Computed values

RPBE//rev-vdW-DF2 gives AlBr2I* -> AlBrI* + Br* on γ-TiAl(110) with Al termination (remark: this method puts whole depositions too far uphill) a reaction energy relative to isolated adsorbed species, without coadsorbate interactions of -0.05 eV.
RPBE//r2SCAN+rVV10 predicts that the etch step *Ti + *OH + HF(g) + NH3(g) → *Ti-F + H2O(g) + NH3(g) (HF turning OH into H2O, with NH3 as the proton's relay) on hydroxylated anatase TiO2(001), with 4.7 terminal OH per nm² (1.28 nm² cell) (remark: not checked against measurements; the product is barely a minimum) has a reaction energy from the separated reactants to the adsorbed products, before desorption of -0.62 eV and a desorption energy (E_des) of both product molecules of 0.09 eV.
RPBE//r2SCAN+rVV10 predicts that the reaction Ru(tmm)(CO)3 → Ru(tmm)(CO)2* + CO* (with further changes of bonds; Ru(tmm)(CO)3 = tricarbonyl(trimethylenemethane)ruthenium) on NiSi(010) (bare, space group Pnma, shortest axis b) (1.13 nm² supercell) (remark: not checked against measurements; other bonds change too; the slab has a lower form) has a reaction energy to the adsorbed products, relative to the separated reactants of 0.39 eV.
RPBE//rev-vdW-DF2 predicts that the CH3CH* fragmentation step giving CH3* + CH* on an Ir(211) slab (remark: not checked against measurements) has a reaction energy relative to isolated adsorbed species, without coadsorbate interactions of -0.16 eV.
optB88-vdW//rev-vdW-DF2 gives Rh(C2H5)Cl2* + H* → RhCl2* + C2H6* on RhAl(110) (Al/Rh termination) (remark: this method puts whole depositions too far uphill) a reaction energy relative to isolated adsorbed species, without coadsorbate interactions of -0.47 eV.
RPBE//r2SCAN+rVV10 gives the reaction HfI4 → HfI3* + I* on clean Ru(0001) surface (1.01 nm² supercell) (remark: not checked against measurements; other bonds change too) a reaction energy from the separated reactants to the adsorbed products, with the surface annealed of -2.26 eV.
rev-vdW-DF2 gives the bond scission of adsorbed CNH2 that gives CNH* and H* on cobalt (0001) (remark: not checked against measurements) a reaction energy relative to isolated adsorbed species, without coadsorbate interactions of 0.19 eV.
RPBE//r2SCAN+rVV10 gives the etch step *ReBr2 + *Br → ReBr3(g) (the Re is an adatom, and takes Br from the terrace) on Re(0001) with its terrace covered by 1.0 Br per nm² (1.05 nm² surface cell) (remark: not checked against measurements; the initial surface has a lower form) an energy of reaction to the adsorbed products, desorption energy not included of 0.82 eV and a ΔEr to the lowest-energy adsorbed product found of 0.77 eV.
rev-vdW-DF2 gives the reaction Al(CH3CH(CH2)CH3)2(EtCp)* → Al(CH3CH(CH2)CH3)2* + (EtCp)* on Al-terminated RuAl(100) (remark: this method puts whole depositions too far uphill) a reaction energy relative to isolated adsorbed species, without coadsorbate interactions of 0.08 eV.
RPBE//rev-vdW-DF2 predicts that the bond scission of adsorbed CH3CH2CH2CH3 that gives CH3CH2CH2CH2* and H* on tungsten (110) (remark: not checked against measurements) has a reaction energy relative to isolated adsorbed species, without coadsorbate interactions of -0.50 eV.
optB88-vdW//r2SCAN+rVV10 predicts that the reaction SiPh(OMe)3 → SiPh(OMe)2* + OMe* (SiPh(OMe)3 = trimethoxy(phenyl)silane) on clean Mo(110) surface (1.12 nm² supercell) (remark: not checked against measurements) has a reaction energy from the separated reactants to the adsorbed products, with the surface annealed of -4.33 eV.
rev-vdW-DF2 predicts that the dissociation of adsorbed SiCl3N(CH3)2 into adsorbed N(CH3)2 and SiCl3 on the Si-terminated NbSi2(10-12) surface (remark: not checked against measurements) has a reaction energy relative to isolated adsorbed species, without coadsorbate interactions of -0.95 eV.
rev-vdW-DF2//r2SCAN+rVV10 gives the reaction Si3H8(g) → SiH(SiH3)2* + H* (dissociative adsorption) at two neighbouring rebonded atoms at a step's foot (bare Si and bare Si) on clean, stepped (001) surface of silicon (2×1, SB steps, rebonded edge) (4.73 nm² surface cell) (remark: not checked against measurements; a structure isn't fully relaxed; its electronic state is in doubt; other bonds change too; the steps were kept buckled, though a level form with spins is lower in some methods) a reaction energy from separated reactants to product of -2.59 eV.
r2SCAN+rVV10//rev-vdW-DF2 predicts that the dissociation of MoO(NH3)* into MoO* and NH3* on Mo/N-terminated β-Mo2N(001) (remark: this method puts whole depositions too far uphill; the program warned about an electronic state) has a reaction energy relative to isolated adsorbed species, without coadsorbate interactions of 0.23 eV.
RPBE//rev-vdW-DF2 gives the dissociation step CH2NH(a) → CH2(a) + NH(a) on the Si-terminated C49-TiSi2(021) slab (bulk cell with a < c < b) (remark: not checked against measurements; the surface itself rearranges) a reaction energy relative to isolated adsorbed species, without coadsorbate interactions of -0.72 eV.
r2SCAN+rVV10//rev-vdW-DF2 predicts that the reaction Si(CH3)(OC(CH3)(CHC(CH3)(O)))* → acac* + SiCH3* on Cu(111) (acac: acetylacetonate) (remark: not checked against measurements) has a reaction energy relative to isolated adsorbed species, without coadsorbate interactions of 0.39 eV.
RPBE//r2SCAN+rVV10 predicts that the reaction O-AlMe2* + O → O-AlMe(CH2)* + OH (hydrogen abstraction by a radical; following O-H* + AlMe3 → O-AlMe2* + CH4; the grafted Al is bonded to one O and one OH of the surface) on hydroxyl-covered α-Al2O3(0001) surface bearing 15.3 bridging OH groups nm⁻² (1.37 nm² surface cell) (remark: not checked against measurements; its electronic state is in doubt) has a reaction energy from separated reactants to adsorbed products, before desorption of -0.53 eV and a desorption energy E_des (gaseous product) of 0.21 eV.
ωB97M-V//r2SCAN+rVV10 with a CCSD(T) cluster correction predicts that the reaction OH* + CF3C2H4SH → C3H4F3S* + H2O on non-crystalline SiO2 with 4.1 surface OH groups per square nanometer (1.45 nm² supercell) (remark: not checked against measurements; one patch of a glass that a learned potential made; the slab has a lower form) has a reaction energy to the adsorbed products, relative to the separated reactants of 0.18 eV, a reaction energy from the separated reactants to the separated products of 0.34 eV and a desorption energy E_des of the gas-phase product of 0.16 eV.
r2SCAN+rVV10//rev-vdW-DF2 predicts that the elementary step Al(acac)(CH3CH(CH2)CH3)2* → Al(acac)(CH3CH(CH2)CH3)* + CH3CH(CH2)CH3* over NiAl(110) with mixed Al/Ni termination (acac: acetylacetonate) (remark: this method puts whole depositions too far uphill) has a reaction energy relative to isolated adsorbed species, without coadsorbate interactions of -0.15 eV.
ωB97M-V//r2SCAN+rVV10 predicts that the reaction GeH4 → GeH3* + H* (with the H going to the surface's N, opening one of the surface's Si-N bonds) on amorphous Si3N4, surface groups: 4.3 NH2/nm² + 4.3 NH/nm² (1.16 nm² supercell) (remark: not checked against measurements; its edge-sharing tetrahedra may be unusually reactive; one patch of a glass that a learned potential made; the slab has a lower form) has a reaction energy to the adsorbed products, relative to the separated reactants of 0.05 eV.
optB88-vdW//r2SCAN+rVV10 predicts that the reaction C5H7O2* + H2O → Hacac + OH* at a full inhibitor layer of acetylacetone (enol) (bound by Hacac → C5H7O2* + ½ H2; 3.4 per nm²) on clean TiN(100) (1.78 nm² supercell) (remark: r2SCAN+rVV10 missed its lab check on layers' densities and losses) has a reaction energy to the adsorbed products, relative to the separated reactants of -0.20 eV, a reaction energy from the separated reactants to the separated products of 0.96 eV and a desorption energy E_des of the gas-phase product of 1.17 eV.
HSE06-D3(BJ)//r2SCAN+rVV10 predicts that the reaction SiH2* → SiH* + H* (decomposition of an adsorbed fragment; the group's H moves to a surface Si atom that is two bonds from its site) bridging the two atoms of one dimer (Si and Si) on otherwise clean Si(001)-(2×1) with one subsurface P atom directly below the reaction site (2.36 nm² surface cell) (remark: not checked against measurements) has a net energy change on reaction, ΔE of -0.04 eV.
r2SCAN+rVV10 gives the reaction BH2* → BH* + H* (decomposition of an adsorbed fragment; the group's H moves to a surface Ge atom that is three or more bonds from its site, and its B atom bonds to a surface Ge atom that is bonded to its site) at the two atoms of one dimer (Ge-BH2 and Ge-H) on otherwise clean Ge(001)-2×1, strained by +1.5% in its plane (2.64 nm² cell) (remark: not checked against measurements; the surface rearranged as it relaxed) a net energy change on reaction, ΔE of 0.49 eV and a reaction energy for forming the product at the most favourable site found of 0.01 eV.
r2SCAN+rVV10//rev-vdW-DF2 gives dissociation of adsorbed CH3C(CH2)NH2 into CH2C(CH2)NH2* and H* on Al-terminated θ-CuAl2(001) (remark: not checked against measurements) a reaction energy relative to isolated adsorbed species, without coadsorbate interactions of 0.88 eV.